Formula & System & Functional & Remark & Isotropic hyperfine parameter a for In-115 [MHz] & ¹¹⁵In hyperfine coupling tensor principal component (smallest in magnitude) [MHz] & ¹¹⁵In hyperfine coupling tensor principal component (intermediate in magnitude) [MHz] & A_max(¹¹⁵In) (hyperfine principal value of largest magnitude) [MHz] \\
\hline
low-density a-InGaZnO4 (ρ = 5.53 g/cm³) & In atom (neighbours O at 2.10, 2.13, 2.19, 2.22, 2.26 and 2.27 Å; nearest metal Zn at 3.06 Å; 4.82 Å from the defect) at an O vacancy (charge +1; the missing O was bonded to 3 In and 1 Ga; nearest metals Ga at 1.8 Å, In at 2.3 Å, In at 2.5 Å, In at 2.7 Å and Ga at 3.3 Å) & HSE06 on r2SCAN geometries & not checked against measurements; a learned potential made the glass; this method's Ga and In couplings were 30 to 70% too small in two measured radicals; the isotropic part lacks core polarization; this form is never the stable one in HSE06 & 92.0 & 88.0 & 89.0 & 99.0 \\